Calculations on D019 SnFe₃ (under +5.4% shear between [11-20] and [0001]) with DFT-r2SCAN (remark: doubtful: two programs disagree under PBEsol) yield a minimum first-shell coordination distance d_min of Fe of 2.467 Å.